{"compound": "wurtzite aluminium nitride", "system": "aluminum-site zirconium paired with an aluminum vacancy, charge +1, spin 3/2, about Cs symmetry, nucleus: N with 2 Al at 1.84 to 1.85 Å and 1 Zr at 1.96 Å, 3.27 Å from the atom with the most spin", "method": "DD-PBE0 on HSE06 geometries", "remark": "the ground state is unsure", "¹⁴N isotropic hyperfine coupling constant [MHz]": 5.47, "¹⁴N dipolar HFCC A_dip (A∥ = A_iso + 2A_dip) [MHz]": 2.28, "Voronoi atomic spin population ρ [electrons]": 0.147}
{"compound": "wurtzite GaN", "space_group": "P63mc", "system": "Ge on Ga's site next to Li on Ga's site, charge 0, spin 1/2, about Cs symmetry, nucleus: N with 3 Ga at 1.94 Å, with the most spin", "method": "DD-PBE0 on HSE06 geometries", "¹⁴N isotropic hyperfine coupling constant [MHz]": 26.0, "¹⁴N dipolar HFCC A_dip (A∥ = A_iso + 2A_dip) [MHz]": 35.4, "e²Qq/h (¹⁴N) [MHz]": 4.14, "Voronoi atomic spin population ρ [electrons]": 0.758}